{"compound": "BiSc2O5", "space_group": "Amm2, no. 38", "system": "no spin", "method": "r2SCAN+rVV10", "calculated Eg (direct) [eV]": 0.88}